First-principles data

adsorbed C6H6 on the (0001) surface of ruthenium, 1.02 nm² surface supercell by rev-vdW-DF2 (remark: not checked against measurements) -> mean adsorption energy per adsorbate (negative if bound) (1.0 per nm²) -2.45 eV, mean adsorption energy per adsorbate (negative if bound) (2.0 per nm²) -2.20 eV, mean adsorption energy per adsorbate (negative if bound) (2.9 per nm²) -1.84 eV
ethylbenzene/Mo(110) adlayer system, 1.12 nm² cell, PhEt: ethylbenzene by optB88-vdW//rev-vdW-DF2 (remark: not checked against measurements; a forced packing, past saturation) -> mean adsorption energy per adsorbate (negative if bound) (3.6 per nm²) -0.96 eV